Calculated properties

Within DFT (r2SCAN), the (102) surface plane of tetragonal zinc gold indium telluride Zn2AuInTe4 (space group I-4, #82) (remark: may be polar) is found to have a specific surface energy of 0.34 J/m2.

The (221) surface of Pt5Ga3 (space group Cmmm) was studied in DFT (r2SCAN), where its specific surface energy equals 1.23 J/m2.

The (01-12) surface of HgHfF6 (space group R-3) was studied in DFT (r2SCAN), where its specific surface energy equals 0.28 J/m2.

The (100) surface plane of tetragonal lithium cyanamide (Li2CN2) (space group I4/mmm, #139) was studied in DFT (r2SCAN), where its specific surface energy equals 0.42 J/m2.

Within DFT (r2SCAN), the (0001) surface plane of rhombohedral magnesium indium phosphide Mg3InP3 (space group R3m, #160) (remark: may be polar) is found to have a specific surface energy of 0.87 J/m2.

Within DFT (PBEsol), the (10-2) surface plane of monoclinic lithium copper sulfide Li2Cu5S5 (space group C2, #5) is found to have a specific surface energy of 0.48 J/m2.

Within r²SCAN+rVV10, the (001) surface plane of orthorhombic CsRbCdSnTe4 (space group Fdd2, #43) is found to have a specific surface energy of 0.18 J/m2.

The (10-12) surface plane of hexagonal nitrogen trifluoride (NF3) (space group P63mc, #186) was studied in r²SCAN+rVV10, where its specific surface energy equals 0.09 J/m2.

The (101) surface plane of orthorhombic thorium iridium antimonide ThIrSb3 (space group Pbcm, #57) was studied in DFT (r2SCAN), where its specific surface energy equals 0.88 J/m2.

Within DFT (r2SCAN), the (0001) surface plane of rhombohedral CaYTa2O3N3 (space group R3, #146) is found to have a specific surface energy of 1.68 J/m2.

Within DFT (r2SCAN), the (10-13) surface plane of hexagonal CaSiTeO6 (space group P6322, #182) (remark: may be polar) is found to have a specific surface energy of 1.31 J/m2.

The (10-13) surface plane of hexagonal intermetallic Ta5Nb2 (space group P6/mmm, #191) was studied in DFT (r2SCAN), where its specific surface energy equals 2.53 J/m2.

The (01-14) surface of KAl2GeAs (space group P-3m1) was studied in r²SCAN+rVV10, where its specific surface energy equals 0.61 J/m2.

The (120) surface of TiV11Ga3Si (space group Cm) was studied in DFT (PBEsol), where its specific surface energy equals 2.48 J/m2.

The (331) surface of TlTaO3 (space group Fd-3m) was studied in DFT (r2SCAN) (remark: perhaps lowered by a distortion), where its specific surface energy equals 0.90 J/m2.

The (10-10) surface plane of hexagonal scandium molybdenum carbide ScMoC2 (space group P63/mmc, #194) was studied in DFT (r2SCAN), where its specific surface energy equals 1.95 J/m2.